Computed values

compound & space group & method & N(E$_{F}$) [per eV per atom] \\
\hline
TiTaMo & Cmcm, no. 63 & r2SCAN & 0.99 \\